DFT results

With LAK on r2SCAN geometries, we obtain for an O atom (bonded to 1 In, 1 Ga and 1 Zn at 1.80 to 2.06 Å) in amorphous InGaZnO4 generated with a cooling rate of 270 K/ps (sample 1, generated by quenching, no defect introduced) (remark: such values missed their lab check; a learned potential made the glass) a C_Q(¹⁷O) of 4.66 MHz.